DFT results

Y4Zr3O12 [P-1], yttrium vacancy diffusion, ion charge: 3, path: the easiest / r²SCAN on a learned potential's paths / Em 2.80 eV